Simulation summary

According to r²SCAN, perovskite LuNiO₃ (Pnma) has a bulk modulus K of 208 GPa.

At the r²SCAN level, Sr₂CeNb₂N₆ (I4/mmm) shows a bulk modulus K of 149 GPa.

According to r2SCAN+U+rVV10, CaMoO₃ (Pnma) has a bulk modulus K of 182 GPa.

According to r²SCAN, TiMn₂B₄ (Immm) has a bulk modulus K of 240 GPa.

At the r²SCAN level, Mn₆Co₅Ga (Pmmm) shows a bulk modulus K of 151 GPa.

According to r2SCAN+rVV10, CuCd₂InSe₄ (I4̄2m) has a bulk modulus K of 59 GPa.

According to r²SCAN, Si₂C₆H₁₈S (C2/c) has a bulk modulus K of 4 GPa.

According to r2SCAN+U, BaTi2O5 (Pnma) has a bulk modulus K of 111 GPa.